r2SCAN predicts that ScMgGe (Pnma) has a mean spins with what they induce (Sc) of 0.43 μB. r2SCAN gives Mg4Pt2InGe (P-6m2) a bulk modulus of 93 GPa. r2SCAN predicts that monoclinic Fe$_{3}$ZnSb$_{8}$ (P2/m) has a net spin moment (with spin-orbit coupling) of 0.70 μB per formula unit. r2SCAN gives rhombohedral CoNi (R$\bar{3}$m) a wavelength (dip in reflectance) of 470 nm and a reflectance (dip in reflectance) of 62 %. r2SCAN gives AgCu2TeSe (P21/m) an electrons per atom (filled shells, Ag 4d) of 9.8, a band centre from the Fermi level (filled shells, Ag 4d) of -4.47 eV, an electrons per atom (filled shells, Cu 3d) of 9.7, a band centre from the Fermi level (filled shells, Cu 3d) of -2.70 eV, an electrons per atom (filled shells, Te 5s) of 1.9 and a band centre from the Fermi level (filled shells, Te 5s) of -11.74 eV. r2SCAN gives tetragonal Li$_{2}$RhPtCd$_{2}$In$_{2}$ (P$\bar{4}$m2) a reflectance (450 nm) of 42 %, a reflectance (550 nm) of 49 %, a reflectance (633 nm) of 64 % and a reflectance (650 nm) of 67 %. r2SCAN predicts that tetragonal ScRh$_{4}$CuIn$_{2}$ (P4/mmm) has a colour CIELAB (L*) of 79, a colour CIELAB (a*) of -1, a colour CIELAB (b*) of 5 and a colour CIELAB (C*) of 5. r2SCAN predicts that tetragonal ScNi$_{12}$Sn$_{3}$ (P4/mmm) has a field gradient Vzz (Sc) of 0.84 ×10²¹ V/m², a field gradient's asymmetry (Sc) of 0.00, a quadrupole coupling size (Sc) of 4.48 MHz and a highest NQR line (Sc) of 0.961 MHz.